Calculated properties

Task: estimate the r2SCAN+rVV10 result for sodium lanthanum silver telluride (NaLa2Ag3Te8) (space group P4mm, No. 99).
Answer: net magnetization 0.0 μB/atom

Task: estimate the r2SCAN+rVV10 result for yttrium indium selenide (Y5InSe4) (space group I4/m, No. 87).
Answer: net magnetization 0.0 μB/atom